DFT results

[r2SCAN meta-GGA] NiAl (Pm-3m), free-standing 1.49 nm diameter [111] nanowire, 74 atoms per repeat, as Al37Ni37, 300 K, current along the wire (remark: not checked against measurements): G_ball = 20.2 G₀, ballistic conductance per unit area = 0.894 ×10¹⁵ S/m², ballistic conductance per unit area relative to bulk = 0.827, conductivity relative to bulk at the same constant relaxation time = 0.544
[scalar-relativistic r2SCAN] two-atom system of uncharged Al and Au in free space, lowest electronic state found, positive when Au carries the partial positive charge: dipole moment at a separation of 0.25 Å = -3.29 D, dipole moment at a separation of 0.3 Å = -4.82 D, dipole moment at a separation of 0.35 Å = -3.15 D, dipole moment at a separation of 0.4 Å = -1.45 D, dipole moment at a separation of 0.45 Å = -0.60 D, dipole moment at a separation of 0.5 Å = 0.10 D
[rev-vdW-DF2//r2SCAN+rVV10] amorphous TiO2 with 4.1 OH per 100 Å² of surface, reaction MoF6 → MoF5* + F*, A = 1.46 nm² per cell (remark: r2SCAN+rVV10 missed its lab check on barriers; a lower path may exist; one patch of a glass that a learned potential made): energy barrier with respect to the adsorbed state = 0.45 eV, transition-state energy relative to the separated reactants = -0.17 eV
[HSE06 hybrid DFT] beta-Si3N4 (P63/m), Ta on Si's site, charge 0, spin 1/2, about Cs symmetry, nucleus: N with 2 Si at 1.72 Å and 1 Ta at 2.01 Å, 2.01 Å from the atom with the most spin: smallest-magnitude principal value of the ¹⁴N hyperfine tensor = 2.74 MHz, intermediate-magnitude principal value of the ¹⁴N hyperfine tensor = -3.50 MHz, largest-magnitude principal value of the ¹⁴N hyperfine tensor = -3.76 MHz, core spin-polarisation contribution to the ¹⁴N Fermi contact term = -1.68 MHz
[r2SCAN+rVV10] α-cristobalite SiO2(101) slab with a surface Cl density of 4.9 atoms/nm², O atom (bonded to Si and Cl of the surface) of reacted atomic O (turned into ClO (with Cl from the slab, on Si)), adsorbate coverage of 0.61 per nm² (remark: other products may be lower): interatomic distance of the O-Si bond (adsorbate to substrate) = 1.65 Å, interatomic distance of the O-Cl bond (adsorbate to substrate) = 1.69 Å, height relative to the topmost heavy atom of the surface before adsorption = -0.9 Å
[r2SCAN meta-GGA] amorphous InGaZnO4, O atom (bonded to 1 Ga and 3 Zn at 1.82 to 2.16 Å), sample 5, generated by quenching, no defect introduced (remark: such values missed their lab check; a learned potential made the glass): ¹⁷O quadrupolar coupling constant C_Q = -2.36 MHz, EFG tensor asymmetry = 0.60
[r2SCAN+rVV10] hydrogenated amorphous silicon (a-Si:H) containing 10% hydrogen (H12Si108 supercell), reaction Si-H + HF → Si-F + H2 of one molecule with one Si-H bond, at one 1.49 Å bond picked as typical, with the attacked Si bonded to 2 H and 2 Si, and the leaving H to 1 Si (remark: this method missed its lab check on reaction energies; a learned potential made the glass; some cells of the glass have a lower form): reaction energy (relative to the gas-phase molecule and pristine glass, by-product in the gas phase, negative if exothermic) = -1.00 eV
[r2SCAN+rVV10//rev-vdW-DF2] step in which adsorbed BH3 and adsorbed I react to give adsorbed BH2 and adsorbed HI on Mo(110) (remark: not checked against measurements): reaction energy for separately adsorbed reactants and products = 2.37 eV